## KAcPo2 (space group P3m1)
r2SCAN+rVV10 results
density: 5.80 g/cm³
cohesive energy: 3.80 eV/atom

## orthorhombic CsUTaO6 (space group Pnma)
r2SCAN results
density: 6.83 g/cm³
energy above competing phases: -13 meV/atom
cohesive energy: 6.56 eV/atom